First-principles data

1. WCl5(ads) → WCl4(ads) + Cl(ads) on WSi2(112) (tetragonal, Si termination, I precoverage 5.6 nm⁻²), in-plane cell area 1.24 nm²: RPBE//rev-vdW-DF2 (remark: the layer has a lower arrangement that the search missed; the surface itself rearranges; the layer rearranges into a higher form than its reference, and a lower one may exist; may include a further rebuilding of the surface; it binds differently on the clean surface; the top lies below the separated reactants or products) energy of the transition state less that on the clean surface, both relative to the gas 2.57 eV